When a surface Al atom (bonded to 6 Ru and 3 Al, and to Cl of the adsorbate; level with the adsorbate-free surface's top heavy atom) beside reacted AlCl3 (split into AlCl2 (on Ru) and Cl (on Al and Ru)) on RuAl(110) (clean surface) (θ = 1.00 nm⁻²) is calculated with r2SCAN+rVV10 (remark: other products may be lower), the shortest bond length Al-Ru is 2.52 Å, the longest bond length Al-Ru is 2.69 Å, the shortest bond length Al-Al is 2.85 Å, the longest bond length Al-Al is 3.01 Å and the bond length Al-Cl (to the adsorbate) is 2.42 Å.